Simulation summary

[a mean-field microkinetic model on rev-vdW-DF2 (worse than guessing on published processes)] Cu thermal ALD on Cu(111) with alternating [Cu(iPr-amd)]2 and HCOOH pulses, [Cu(iPr-amd)]2 first, doses: 10 Pa for 2 s then 100 Pa for 10 s, with 5 s purges, iPr-amd: N,N'-diisopropylacetamidinate (remark: this model missed its lab check; the precursor already loosens a ligand as it lands; the model has no sink for the precursor's carbon, so any that stays limits growth; unlimited, CVD-like growth from an endless supply of gas, with solid C favoured): net number of Cu atoms deposited per unit area per cycle at 400 °C = 21000 atoms/nm²